First-principles data

Task: estimate the G0W0@ωB97X-D3(BJ)//ωB97X-D3(BJ) result for gaseous MoCl2(NH2) (name: amidodichloromolybdenum) (remark: not checked against measurements).
Answer: electron binding energy of occupied level 7, numbered downward from the highest with degenerate levels taken together 11.9 eV, electron binding energy of occupied level 8, numbered downward from the highest with degenerate levels taken together 12.1 eV, electron binding energy of occupied level 9, numbered downward from the highest with degenerate levels taken together 12.5 eV, electron binding energy of occupied level 10, numbered downward from the highest with degenerate levels taken together 12.9 eV, electron binding energy of occupied level 11, numbered downward from the highest with degenerate levels taken together 13.1 eV and electron binding energy of occupied level 12, numbered downward from the highest with degenerate levels taken together 13.2 eV

Q: What does G0W0@ωB97X-D3(BJ)//ωB97X-D3(BJ) give for gaseous CrO(OH) (name: hydroxooxochromium) (remark: not checked against measurements)?
A: The electron binding energy of occupied level 7, numbered downward from the highest with degenerate levels taken together is 12.7 eV, the electron binding energy of occupied level 8, numbered downward from the highest with degenerate levels taken together is 12.8 eV, the electron binding energy of occupied level 9, numbered downward from the highest with degenerate levels taken together is 12.9 eV, the electron binding energy of occupied level 10, numbered downward from the highest with degenerate levels taken together is 13.2 eV, the electron binding energy of occupied level 11, numbered downward from the highest with degenerate levels taken together is 17.4 eV and the electron binding energy of occupied level 12, numbered downward from the highest with degenerate levels taken together is 27.5 eV.

Task: estimate the G0W0@ωB97X-D3(BJ)//ωB97X-D3(BJ) result for gaseous GeHMeCl (name: chlorohydrido(methyl)germanium) (remark: not checked against measurements).
Answer: electron binding energy of occupied level 7, numbered downward from the highest with degenerate levels taken together 12.7 eV, electron binding energy of occupied level 8, numbered downward from the highest with degenerate levels taken together 13.0 eV, electron binding energy of occupied level 9, numbered downward from the highest with degenerate levels taken together 14.9 eV, electron binding energy of occupied level 10, numbered downward from the highest with degenerate levels taken together 17.0 eV, electron binding energy of occupied level 11, numbered downward from the highest with degenerate levels taken together 17.7 eV and electron binding energy of occupied level 12, numbered downward from the highest with degenerate levels taken together 23.1 eV

Q: What does G0W0@ωB97X-D3(BJ)//ωB97X-D3(BJ) give for gaseous NbFCl2 (name: dichlorofluoroniobium) (remark: not checked against measurements)?
A: The electron binding energy of occupied level 7, numbered downward from the highest with degenerate levels taken together is 13.5 eV, the electron binding energy of occupied level 8, numbered downward from the highest with degenerate levels taken together is 16.1 eV, the electron binding energy of occupied level 9, numbered downward from the highest with degenerate levels taken together is 16.7 eV, the electron binding energy of occupied level 10, numbered downward from the highest with degenerate levels taken together is 24.7 eV and the electron binding energy of occupied level 11, numbered downward from the highest with degenerate levels taken together is 36.2 eV.

Task: estimate the G0W0@ωB97X-D3(BJ)//ωB97X-D3(BJ) result for gaseous SiHBr3 (name: tribromosilane) (remark: not checked against measurements).
Answer: electron binding energy of occupied level 7, numbered downward from the highest with degenerate levels taken together 24.4 eV and electron binding energy of occupied level 8, numbered downward from the highest with degenerate levels taken together 25.5 eV

Q: What does G0W0@ωB97X-D3(BJ)//ωB97X-D3(BJ) give for gaseous CrO2Cl2 (name: dichlorodioxochromium) (remark: not checked against measurements)?
A: The electron binding energy of occupied level 7, numbered downward from the highest with degenerate levels taken together is 14.8 eV, the electron binding energy of occupied level 8, numbered downward from the highest with degenerate levels taken together is 15.1 eV, the electron binding energy of occupied level 9, numbered downward from the highest with degenerate levels taken together is 15.4 eV, the electron binding energy of occupied level 10, numbered downward from the highest with degenerate levels taken together is 15.9 eV, the electron binding energy of occupied level 11, numbered downward from the highest with degenerate levels taken together is 16.1 eV and the electron binding energy of occupied level 12, numbered downward from the highest with degenerate levels taken together is 25.7 eV.

Q: What does G0W0@ωB97X-D3(BJ)//ωB97X-D3(BJ) give for gaseous ScS (name: scandium monosulfide) (remark: not checked against measurements)?
A: The electron binding energy of occupied level 7, numbered downward from the highest with degenerate levels taken together is 39.3 eV.

Task: estimate the G0W0@ωB97X-D3(BJ)//ωB97X-D3(BJ) result for gaseous tBuBr (name: tert-butyl bromide).
Answer: electron binding energy of occupied level 7, numbered downward from the highest with degenerate levels taken together 16.0 eV and electron binding energy of occupied level 8, numbered downward from the highest with degenerate levels taken together 18.4 eV

Task: estimate the G0W0@ωB97X-D3(BJ)//ωB97X-D3(BJ) result for gaseous PCl2(SH) (name: dichloro(sulfanyl)phosphine).
Answer: electron binding energy of occupied level 7, numbered downward from the highest with degenerate levels taken together 14.8 eV, electron binding energy of occupied level 8, numbered downward from the highest with degenerate levels taken together 15.5 eV and electron binding energy of occupied level 9, numbered downward from the highest with degenerate levels taken together 19.2 eV

Q: What does G0W0@ωB97X-D3(BJ)//ωB97X-D3(BJ) give for gaseous PCl2(OtBu) (name: (tert-butoxy)dichlorophosphine)?
A: The electron binding energy of occupied level 7, numbered downward from the highest with degenerate levels taken together is 13.0 eV, the electron binding energy of occupied level 8, numbered downward from the highest with degenerate levels taken together is 13.1 eV, the electron binding energy of occupied level 9, numbered downward from the highest with degenerate levels taken together is 13.5 eV, the electron binding energy of occupied level 10, numbered downward from the highest with degenerate levels taken together is 13.6 eV, the electron binding energy of occupied level 11, numbered downward from the highest with degenerate levels taken together is 14.2 eV and the electron binding energy of occupied level 12, numbered downward from the highest with degenerate levels taken together is 14.4 eV.

Task: estimate the G0W0@ωB97X-D3(BJ)//ωB97X-D3(BJ) result for gaseous GeHCl2 (name: dichlorogermyl radical) (remark: not checked against measurements).
Answer: electron binding energy of occupied level 7, numbered downward from the highest with degenerate levels taken together 13.8 eV, electron binding energy of occupied level 8, numbered downward from the highest with degenerate levels taken together 14.0 eV, electron binding energy of occupied level 9, numbered downward from the highest with degenerate levels taken together 14.2 eV, electron binding energy of occupied level 10, numbered downward from the highest with degenerate levels taken together 17.8 eV, electron binding energy of occupied level 11, numbered downward from the highest with degenerate levels taken together 18.5 eV and electron binding energy of occupied level 12, numbered downward from the highest with degenerate levels taken together 25.1 eV

Q: What does G0W0@ωB97X-D3(BJ)//ωB97X-D3(BJ) give for gaseous MoHF5 (name: pentafluorohydridomolybdenum) (remark: not checked against measurements)?
A: The electron binding energy of occupied level 7, numbered downward from the highest with degenerate levels taken together is 17.9 eV, the electron binding energy of occupied level 8, numbered downward from the highest with degenerate levels taken together is 18.2 eV, the electron binding energy of occupied level 9, numbered downward from the highest with degenerate levels taken together is 18.7 eV, the electron binding energy of occupied level 10, numbered downward from the highest with degenerate levels taken together is 36.9 eV and the electron binding energy of occupied level 11, numbered downward from the highest with degenerate levels taken together is 37.6 eV.

Q: What does G0W0@ωB97X-D3(BJ)//ωB97X-D3(BJ) give for gaseous ReO3H (name: hydridotrioxorhenium) (remark: not checked against measurements)?
A: The electron binding energy of occupied level 7, numbered downward from the highest with degenerate levels taken together is 29.7 eV and the electron binding energy of occupied level 8, numbered downward from the highest with degenerate levels taken together is 30.4 eV.

Task: estimate the G0W0@ωB97X-D3(BJ)//ωB97X-D3(BJ) result for gaseous RuMe(CO)2 (name: dicarbonyl(methyl)ruthenium) (remark: not checked against measurements).
Answer: electron binding energy of occupied level 7, numbered downward from the highest with degenerate levels taken together 9.8 eV, electron binding energy of occupied level 8, numbered downward from the highest with degenerate levels taken together 13.5 eV, electron binding energy of occupied level 9, numbered downward from the highest with degenerate levels taken together 15.5 eV, electron binding energy of occupied level 10, numbered downward from the highest with degenerate levels taken together 16.0 eV, electron binding energy of occupied level 11, numbered downward from the highest with degenerate levels taken together 18.8 eV and electron binding energy of occupied level 12, numbered downward from the highest with degenerate levels taken together 21.3 eV